Simulation summary

MoWB [#69]
functional: r²SCAN
magnetic moment per atom: 0.00 μB/atom

BiSb3O4Br4 [#38]
functional: r2SCAN+rVV10
magnetic moment per atom: 0.00 μB/atom

CaSb4Te7 [#164]
functional: vdW-DF3-opt2
magnetic moment per atom: 0.00 μB/atom

NbRbSBr4 [#5]
functional: r²SCAN
magnetic moment per atom: 0.00 μB/atom

InBi3S6 [#11]
functional: HSE06+D3
magnetic moment per atom: 0.00 μB/atom

Au3Lu [#59]
functional: r²SCAN
magnetic moment per atom: 0.00 μB/atom

alpha-SrCN2
functional: r²SCAN
magnetic moment per atom: 0.00 μB/atom

Ga2MgTh2 [#127]
functional: r²SCAN
magnetic moment per atom: 0.00 μB/atom